DFT results

Al substituting for Ga, with H added, near the a-Al₂O₃/a-InGaZnO₄ interface (0.4 Å into the amorphous InGaZnO4 from interface 1) was studied in r2SCAN (remark: one site in one model; shallow levels aren't counted), where its charge state stable throughout the band gap of amorphous InGaZnO₄ equals 1 e.
V_O with 2 added F near the a-SiO₂/a-InGaZnO₄ interface (1.2 Å into the amorphous InGaZnO4 from interface 2) was studied in r2SCAN (remark: one site in one model; shallow levels aren't counted), where its charge state stable throughout the band gap of amorphous InGaZnO₄ equals 0.00 e.
Within r2SCAN, oxygen vacancy near the a-HfO₂/a-InGaZnO₄ interface (3.3 Å into the amorphous HfO2 from interface 2, at a site bonded to 4 Hf) (remark: one site in one model; shallow levels aren't counted; a lower structure may be missing) is found to have a charge state stable throughout the band gap of amorphous InGaZnO₄ of 2 e.